- alpha-Al2O3 (R-3c), Cl at the O position complexed with N at the O position, charge +1, spin 1/2, about C1 symmetry, nucleus: Al with 5 O at 1.85 to 2.00 Å and 1 N at 1.91 Å, 1.91 Å from the atom with the most spin: HSE06 hybrid DFT (remark: the isotropic part lacks core polarization) smallest-magnitude principal component of A(²⁷Al) -18.4 MHz, ²⁷Al principal hyperfine constant A_ii (middle in magnitude) -23.7 MHz, ²⁷Al principal hyperfine constant A_ii (largest in magnitude) -24.0 MHz
- wurtzite AlN (P63mc), Sc on Al's site next to Y on Al's site, charge -1, spin 1/2, about C1 symmetry, nucleus: Al with 4 N at 1.86 to 1.93 Å, 3.04 Å from the atom with the most spin: HSE06 hybrid DFT (remark: the isotropic part lacks core polarization) smallest-magnitude principal component of A(²⁷Al) 2.98 MHz, ²⁷Al principal hyperfine constant A_ii (middle in magnitude) 3.04 MHz, ²⁷Al principal hyperfine constant A_ii (largest in magnitude) 24.1 MHz